{"formula": "gaseous Mo(OC6H5)(N(CH3)2)3", "xc": "ωB97M-V//ωB97X-D3(BJ)", "ΔE(singlet → triplet) [kJ mol⁻¹]": 25.0}